1. P substituting for Si at the (114)[1-10] symmetric tilt grain boundary in C11b WSi2, one solute atom per 0.82 nm²: DFT-r2SCAN (remark: not checked against measurements) E<sub>seg</sub> at the most stable segregation site, relative to a substitutional site in bulk WSi<sub>2</sub> (negative if bound) -0.65 eV